Simulation summary

Crystal & Symmetry & Theory & Result \\
\hline
O5Pt2W & C2/m & r²SCAN & formation energy -1.20 eV per atom \\
InNbO3 & P21/c & r²SCAN & volume 14.8 Å³ per atom \\
Fe3Pd2Sb10 & P21212 & r2SCAN+rVV10 & volume 21.4 Å³ per atom \\
O5SnSr4 & P21/m & r²SCAN & calculated band gap 1.88 eV \\
Ag2Bi2CaMg & P21/m & r2SCAN+rVV10 & net magnetic moment 0.00 μB per atom \\
MgPtTe & F-43m & r2SCAN+rVV10 & net magnetic moment 0.00 μB per atom \\
BaMn2Sb2 & I4/mmm & a test of r2SCAN's magnetic order (no splitting calculated) & mean altermagnetic splitting in HSE06 0.000 eV \\
CrO4Os & P2/c & r2SCAN+U & net magnetic moment 0.00 μB per atom \\
SnTc2O6 & P42/mnm & HSE & volume 11.3 Å³ per atom \\
AlO6SnTa & Pbcn & r2SCAN+rVV10 & density 7.35 g/cm³; energy above competing phases 11 meV/atom; cohesive energy 6.44 eV/atom \\
B2Fe2ThY & P4mm & r²SCAN & largest atomic moment 1.79 μB; magnetisation 0.36 T; size of the spin polarisation at Fermi level 50 %; lead of parallel spins over the best other order 14.7 meV per magnetic atom \\
MnO7SeW & P21/c & r2SCAN+U+rVV10 & density 5.91 g/cm³; energy above competing phases 85 meV/atom \\
(100)-oriented GeLiTe2 surface & P2/m & r2SCAN+rVV10 & surface energy 0.33 J/m² \\
Be11Ce2Fe6 & R-3m & r²SCAN & volume 11.2 Å³ per atom \\
Cu3Ir2Li2NaO12 & Pn-3 & r2SCAN+U & shear modulus 71 GPa; Young's modulus 179 GPa \\
Ag2BiGeO5 & P21/c & r2SCAN+rVV10 & formation energy -0.97 eV per atom \\
Co6PtRh & P-6m2 & PBEsol+DMFT at 600 K with a fixed double counting, paramagnetic & paramagnet's gap by DMFT 0.0 eV; mass enhancement by DMFT 2.16; electronic heat capacity coefficient γ by DMFT, per formula unit 127.6 mJ/(mol K²); largest instantaneous local moment along one axis by DMFT 1.67 μB; paramagnet's largest lasting local moment along one axis by DMFT 0.87 μB \\
Ag2NbTaTe5 & P-1 & r2SCAN+rVV10 & formation energy -0.32 eV per atom \\
(112)-oriented GaNi6Pt surface & P4/mmm & GGA-PBEsol & work function 5.16 eV \\
Ir6MnMo & P-6m2 & r2SCAN+rVV10 & formation energy -0.29 eV per atom \\
CoIrMn2 & P4/mmm & r²SCAN & volume 13.0 Å³ per atom \\
WBi3 & P4/nmm & r2SCAN+rVV10 & volume 29.0 Å³ per atom \\
F9LiMn2 & P321 & HSE & calculated least direct gap 5.19 eV; density 3.16 g/cm³; energy above competing phases -22 meV/atom \\
HgMoS2 & R3m & HSE & calculated band gap 0.12 eV \\